First-principles data

r²SCAN+rVV10 run on La4SI5 (C2/m) finished: volume = 36 Å³/atom